DFT results

Calculations on Y3SiC (space group Cmcm, no. 63) with r2SCAN yield a volume of 22.0 Å^3/atom.

Measurements on SrTa2O6 (orthorhombic, Pnma) find a band gap of 4.4 eV. Calculations on SrTa2O6 (strontium metatantalate) (space group P-31m, no. 162) with HSE06 yield a computed energy band gap of 6.10 eV.

With r2SCAN+U, we obtain for ordered Cs0.5Rb0.5VF3 (space group P6_3/mmc, no. 194) an average surface energy γ_avg of the Wulff particle of 0.39 J/m^2, a fraction of the Wulff shape covered by the predominant {hkl} family of 53 %, a particle flatness (Wulff model) of 1, a degree of elongation of the equilibrium particle shape of 2.51, a Wadell sphericity of the Wulff polyhedron of 0.84 and an energy of formation for a particle 5 nanometres in size of -2.961 eV per atom.

With r2SCAN, we obtain for C49 HfSi2 (space group Cmcm) a bulk modulus of 136 GPa.

With PBEsol, we obtain for TiTaReAu (space group P4/nmm, no. 129) a heat of formation of -0.43 eV per atom.

Calculations on an interstitial Cu atom in Mg2Sc7InTiTe14Se2 (space group R3m, no. 160) with r2SCAN+rVV10 (remark: in a cell of 27 atoms) yield a partial atomic volume of a single added Cu atom of 1.3 Å³.

With r2SCAN, we obtain for Nb10ZnAl4 (space group P2/m, no. 10) a heat of formation of -0.31 eV per atom.

With r2SCAN, we obtain for wadeite-type Rb2SnSi3O9 an electronic contribution to the dielectric constant from r2SCAN of 2.67.

Calculations on MnAl2 (space group I4/mmm) (no spin) with r2SCAN yield a volume of 12.9 Å^3/atom.

Calculations on RaBa(O2)2(201) (space group P2_1/m, no. 11) with band alignment in G0W0 (on r2SCAN's bands) yield an IP (G0W0, most stable surface) of 5.34 eV and an E_vac − E_CBM (G_0W_0) of -0.69 eV.

Calculations on Ir4Si3As2Te3(010) (space group P-1, no. 2) with r2SCAN+rVV10 (remark: may be polar) yield a surface energy σ of 1.71 J/m^2.

Calculations on Pb2Mn3O8 (space group R-3m, no. 166) with r2SCAN+U+rVV10 yield a bulk modulus of 62 GPa.

With r2SCAN, we obtain for TaFeRuAl (space group F-43m, no. 216) a heat of formation of -0.53 eV per atom.

With HSE06, we obtain for Mg3S3Cl4 (space group Cm, no. 8) a computed energy band gap of 2.74 eV.

Calculations on V9Hg2B16 (space group P-6m2, no. 187) with r2SCAN yield a heat of formation of -0.68 eV per atom.

Calculations on Al2Te2Se (space group Cmc2_1, no. 36) with HSE06 yield a computed energy band gap of 2.47 eV.